[DFT (r2SCAN)] interstitial H in amorphous Ga-Zn oxide (Ga:Zn = 5:1), charge -1, with H bonded to Ga at 1.56 Å, and 2.43 Å from the nearest O (remark: a learned potential made the glass; this method's wavenumbers just missed their lab check): highest harmonic wavenumber of H = 1919 cm^-1, net charge on H by Bader partitioning = -0.37 e
[DFT (r2SCAN)] interstitial H in amorphous In-Ga-Zn-O with an In:Ga:Zn atomic ratio of 2:1:3, H attached to Zn (1.65 Å) and a second Zn (1.73 Å), 2.20 Å from the closest O, charge state q = -1 (remark: a learned potential made the glass; this method's wavenumbers just missed their lab check): highest harmonic wavenumber of H = 1556 cm^-1, net charge on H by Bader partitioning = -0.42 e
[DFT (r2SCAN)] one H substituting for O in amorphous InGaZnO4, charge +1, with H bonded to Ga at 1.60 Å, Zn at 2.18 Å, In at 2.29 Å, and 2.44 Å from the nearest O (remark: a learned potential made the glass; this method's wavenumbers just missed their lab check): highest harmonic wavenumber of H = 1757 cm^-1, net charge on H by Bader partitioning = -0.46 e
[DFT (r2SCAN)] H_O in a-GaZnO (Ga:Zn = 1:1), H attached to Zn (1.58 Å) and a second Zn (1.78 Å), 2.64 Å from the closest O, charge state q = +1 (remark: a learned potential made the glass; this method's wavenumbers just missed their lab check): highest harmonic wavenumber of H = 1705 cm^-1, net charge on H by Bader partitioning = -0.40 e